Simulation summary

* NbMoTe₄ (space group P6̄m2): DFT (r2SCAN) DOS near EF (about ±0.4 eV) 0.434 states/eV per atom